formula; space group; case; theory; remark; electron effective mass m* [mₑ]; observed
Na3MnCPO7; P21/m; +2% uniaxial strain along [001], other dimensions held; PBEsol; -; 0.53; -
AlCdInO₄; Imma; under biaxial strain of +4.5% in the (001) plane; PBE; -; 0.20; -
BVO4; I-4; -0.8% uniaxial strain along [110]; r2SCAN; -; 2.77; -
Ge₃S₂Se₂Sn; Pm; under biaxial strain of +3% in the (001) plane; GLLB-SC; -; 0.32; -
Al₂LaO₆Y; P4/mmm; -; r2SCAN; -; 0.53; -
O₄TiZr; Pc; under biaxial strain of -2.4% in the (010) plane; LDA; -; 2.04; -
Nb₂O₅; Pmm2; under biaxial strain of +1.5% in the (001) plane; PBE; -; 0.58; unstrained Nb2O5 (phase not stated): electron mass 3 m_e (density-of-states)
N₄Na₂NbTa; C2/m; -; PBE; doubtful; 0.59; -
Cd2Zn6S5Se3; P3m1; +1.5% biaxial strain in the (11-20) plane, other dimensions held; PBEsol; -; 0.11; -
Cd₆Mg₂S₃Se₅; Cm; -; PBE; -; 0.11; -
InN₄Sc₂Y; Cmme; -; PBE; -; 0.28; -
Li3AlAs2Mo2O14; P-1; -; r2SCAN; -; 2.81; -
Ag₂InO₄Sc; P-3m1; -; PBE; -; 0.38; -
Nowotny–Juza LiPZn; -; -; PBE; -; 0.32; -
hexagonal BN; -; -; LDA (VWN); -; 0.51; -
O₅Sb₂; P2₁/c; -; r2SCAN; -; 0.25; -